Calculated properties

* ScZr5Ni6 (No. 71): r²SCAN main component V_zz of the EFG tensor at Sc -1.70 ×10²¹ V/m², EFG asymmetry parameter η at the Sc site 0.50, Sc quadrupolar coupling constant C_Q (absolute value) 9.07 MHz, highest nuclear quadrupole resonance frequency of scandium 1.89 MHz
* ZrTaNb14 (No. 65): r²SCAN main component V_zz of the EFG tensor at Ta 3.02 ×10²¹ V/m², EFG asymmetry parameter η at the Ta site 0.46, Ta quadrupolar coupling constant C_Q (absolute value) 231 MHz, highest nuclear quadrupole resonance frequency of tantalum 48.5 MHz